{"compound": "Al(N(CH3)2)3 adsorbed on Al/Ni-terminated NiAl(110) precovered with 1.2 iPr-dad per nm²", "system": "1.64 nm² cell, iPr-dad: 1,4-diisopropyl-1,4-diazabutadiene", "method": "rev-vdW-DF2", "minimum adsorbate–surface Al–Ni distance [angstrom]": 2.46, "shortest adsorbate-surface Al-Al bond length [angstrom]": 2.84, "minimum adsorbate–surface N–Al distance [angstrom]": 2.03, "longest aluminum-nitrogen bond length in the adsorbate [angstrom]": 1.98, "longest carbon-nitrogen bond length in the adsorbate [angstrom]": 1.48}